Calculated properties

[rev-vdW-DF2] CH3 adsorbed on Ir(111), with a quarter layer of O in fcc hollows (2×2), coverage 0.98 per nm², intact: shortest interfacial C-Ir bond, adsorbate C to substrate Ir = 2.12 angstrom